Calculated properties

| Compound | Case | Theory | Remark | Isotropic As-75 hyperfine coupling of the atom with the most spin (charge state -1) [MHz] |
|---|---|---|---|---|
| In on Al's site near the interface of Al2O3 on As-terminated In0.5Ga0.5As(001) | 0.2 Å into the amorphous Al2O3 from interface 1, the upper As-terminated (001) face of In0.5Ga0.5As against Al2O3, at a site bonded to 1 As + 4 O | hybrid DFT (HSE06) | one site in one model; this method missed its lab check | 541.3 |